Calculated properties

## CrTi2HfN4 (R3m), at 4 GPa
OFR2 results
density of states within about 0.2 eV of the Fermi level: 0.312 states/eV per atom
spin polarisation near the Fermi level: -22.78 %
largest spin moment on one atom: 2.254 μB

## Cr1 Mn8 Ti6 V1 (I4/mmm)
r2SCAN results
bulk modulus: 212 GPa

## Ge2 Pb1 Si1 (Amm2), +0.8% uniaxial strain along [100]
PET-OMat-S (machine-learned potential) results
energy relative to the unstrained cell: 0.332 meV/atom
uniaxial stress, positive in tension: 0.495 GPa

## Ag1 Fe1 O4 (I4̄), +1.6% biaxial strain in the (100) plane, other dimensions held
HSE06 results
largest spin moment on one atom: 1.453 μB

## Ge7 Si2 Sn7 (P3m1)
SevenNet-l3i5 (machine-learned potential) results
remark: without LO-TO splitting
highest zone-center phonon frequency: 317 cm⁻¹

## Cd1 Pb3 S2 Se2 (R3m)
PBEsol results
volume: 25 Å³ per atom

## Cs1 Cu2 F4 Tl1 (I222)
PET-MAD-S 1.6+D3(BJ) (machine-learned potential) results
lowest optical phonon at the zone centre (negative if imaginary): 29.11 cm⁻¹

## Al2 Co1 Gd1 (Cmmm)
PBEsol+DMFT results
largest lasting moment of a d shell in the paramagnet: 0.137 μB
largest instantaneous moment of a d shell: 1.377 μB
mass enhancement of the quasiparticles: 1.207

## Mn1 Se4 Te1 Zn4 (I4̄)
HSE06 results
volume: 25 Å³ per atom

## Ba3 Fe1 O9 Sn2 (P3̄m1), -0.8% uniaxial strain along [11-20]
PBEsol+DMFT results
largest lasting moment of a d shell in the paramagnet: 3.871 μB
largest instantaneous moment of a d shell: 4.015 μB

## Au1 Lu2 O6 Sc1 (P1̄)
r2SCAN results
formation energy: -3.0 eV per atom

## CuGa2SiO6 (P-6m2)
rev-vdW-DF2 results
density of states within about 0.2 eV of the Fermi level: 0.232 states/eV per atom